Simulation summary

Within DFT-r2SCAN, CuPt-ordered Ga0.5Al0.5As is found to have an electron occupation of the 4p subshell per arsenic atom of 3.8 and a VBM-referenced center of mass of the occupied As 4p partial DOS of -2.77 eV.
Within r²SCAN+rVV10, CaGeS2 (P21/m) is found to have a ΔH_f of -1.31 eV/atom.